{"compound": "LaScBi2Al4O12", "space_group": "P-42m", "method": "LAK", "remark": "doubtful: it includes the strain energy of another functional's geometry", "alloy formation enthalpy from the P42/mcm parent compounds LaBiAl2O6 and ScBiAl2O6 [meV/atom]": -0.073}